Computed values

ErNiSb in P4/nmm
functional: DFT (r2SCAN)
crystal density: 9.46 g/cc
density of states at the Fermi level: 0.26 per eV per atom

K3CuO2 in I4/mmm
functional: r2SCAN+rVV10
crystal density: 2.84 g/cc
energy above the convex hull of competing phases: 41 meV/atom
E_coh per atom: 3.28 eV per atom